Simulation summary

[r²SCAN on r²SCAN+rVV10 geometries] clean Pt(111) surface, surface Pt atom (bonded to 9 Pt, and to N of the adsorbate; 0.1 Å above the adsorbate-free surface's top heavy atom; one of 2 alike) beside the adsorbed product of the step NH3 → NH2* + H* (NH3 dissociates at a bond to H), coverage = 0.94/nm2 (remark: the program warned about the relaxation's electronic state; the product may have lower forms): atoms-in-molecules (AIM) charge on Pt in the ground state = 0.14 e, q_Bader(Pt) with the core hole (hole charge included) = 0.16 e
[DFT-r2SCAN] TiSi (space group Pnma, #62), Pt diffusion via vacancies, on the Ti site, paired with a V_Ti, axes b < c < a: net Bader charge of the Pt atom in the transition state = -1.14 e, magnetic moment of Pt at the transition state = 0 μ_B, relaxation volume ΔV_rel at the transition state = 4.0 Å³, minimum Pt-Si distance at the transition state = 2.44 angstrom, minimum Pt-Ti distance at the transition state = 3.06 angstrom